Calculated properties

When a freestanding (001)-oriented monoclinic ZrO2 (P21/c) thin film with a thickness of 6 cation layers (1 Hf_Zr in a bare 2×1 cell of 54 Å², dopants in the innermost layers) is calculated with r²SCAN+rVV10 (remark: not checked against measurements), the solution energy (taking up monoclinic HfO2 and giving off monoclinic ZrO2) is 0.024 eV per Hf and the magnitude of the change on doping in the vacuum-level step is 0.01 eV.